Formula & Symmetry & Case & Theory & Remark & Result \\
\hline
Hg2ZnSeTe2 & P3m1 & at 2 gigapascals & DFT-PBEsol & doubtful & extinction coefficient at 589 nm 1.409 \\
yttrium manganese platinum silicide Y2MnPt3Si4 & P-4m2 & - & r2SCAN+rVV10 & - & N(E) within ~0.2 eV of E_F 0.426 states/eV per atom \\